## orthorhombic SrCaGa₂ [Amm2]
DFT (r2SCAN) results
remark: doubtful: it includes the strain energy of another functional's geometry
ΔE_f: -0.47 eV atom⁻¹

## Pt3Si [C2/m]
r²SCAN+SOC results
remark: doubtful: it includes the strain energy of another functional's geometry
ΔE_f: -0.49 eV atom⁻¹
lab value: Pt3Si (phase not stated): formation enthalpy = -211 kJ/mol (298 K)

## orthorhombic MnCoGe
GAM results
remark: doubtful: it includes the strain energy of another functional's geometry
ΔE_f: -0.24 eV atom⁻¹

## orthorhombic Ca₃TaN₃ [Cmcm]
hybrid DFT (HSE06) results
ΔE_f: -1.08 eV atom⁻¹